First-principles data

1. ordered WSeS$_{0.5}$Te$_{0.5}$ [Cm, #8]: HSE (remark: doubtful: it includes the strain energy of another functional's geometry) mixing energy relative to W$_2$S$_3$Te and W$_2$Se$_3$Te in the Imm2 structure 9.253 meV atom⁻¹